Calculated properties

| compound | space group | case | method | remark | result |
|---|---|---|---|---|---|
| Ag4(SO4)Te | P2_13, cubic | neutral Te vacancy, tellurium-rich environment | DFT (r2SCAN) | - | unrelaxed formation energy 3.19 eV; change of net moment 0.0 μB |
| rock-salt BaSe | Fm-3m | K on Ba's site | r2SCAN+rVV10 with HSE06 band edges | further charges may be stable | zero phonon line (electron capture at charge 0) 2.45 eV; relaxation energy (electron capture at charge 0) 0.33 eV; mean phonon energy (electron capture at charge 0) 16 meV; lower bound on the Huang Rhys factor (electron capture at charge 0) 20.8; classical barrier to nonradiative capture (electron capture at charge 0) 3.43 eV; emission peak if radiative (electron capture at charge 0) 2.12 eV |